DFT results

crystal & case & functional & remark & separation between the Ge under attack and the departing Se [Å] & r(Ge_attacked–H_mol) for the molecule's attacking atom [Å] & attacking hydrogen–transferred hydrogen separation [Å] & distance between the leaving Se and the transferred H [Å] \\
\hline
a-GeSe2 & reaction Ge-Se + H2 → Ge-H + H-Se of one molecule with one Ge-Se bond, product state for one 2.53 Å Ge–Se bond chosen for a low-energy transition state, attacked Ge bonded to 3 Se, leaving Se bonded to 2 Ge with a bond angle of 89° & r2SCAN+rVV10 & a learned potential made the glass & 4.15 & 1.53 & 3.29 & 1.48 \\